Calculated properties

sulvanite Cu₃NbS₄ (No. 215), Ir-for-Nb substitution (Ir_{Nb}), 1 in 4; r2SCAN+SOC; substitution energy 4.87 eV
β-AlF₃, neutral Al-site vacancy (V_{Al}) (site 2 of 2), 24-atom cell; DFT (PBEsol); calculated widest gap near the Fermi level 6.646 eV; calculated gap between filled and empty levels 0.000 eV; vs observed: undoped AlF3 (R-3c): band gap 11.0 eV (approximate value)
trigonal ordered In₀.₅Ga₀.₅Se (No. 164), 2D slab, 2 layers; HSE06@PBE; calculated smallest direct gap 1.823 eV